First-principles data

## a-InGaZnO₄ (cooling rate 3 K/ps), O atom (bonded to 2 In and 1 Ga; to 3 In and 1 Ga without the defect; 2.94 Å from the defect) at an O vacancy holding one H (charge +1; as H on metal; the missing O was bonded to 1 In, 1 Ga and 2 Zn; nearest metals Zn at 1.8 Å, In at 2.2 Å, Zn at 2.3 Å, Zn at 3.0 Å and Ga at 3.1 Å)
DFT (r2SCAN) results
remark: such values missed their lab check; a learned potential made the glass
NQCC C_Q for ¹⁷O: 3.71 MHz
electric field gradient asymmetry parameter: 0.49